When a hexagonal Rh2Zn4GeSi(11-20) slab in P-6m2 (t_film = 10.2 Å) is calculated with r²SCAN+SOC, the E_vac − EF is 4.76 eV. We ran BLYP on the (0001) surface of AgCu8 in R-3 (12.5 Å film) and found that its E_vac − EF is 4.29 eV. When a tetragonal Sc4Ge2O(100) slab in I4/mmm (t_film = 4.1 Å) is calculated with DFT-LDA, the E_vac − EF is 3.02 eV. When a tetragonal NbMo2(001) slab in I4/mmm (t_film = 14.3 Å) is calculated with optPBE-vdW, the E_vac − EF is 4.11 eV.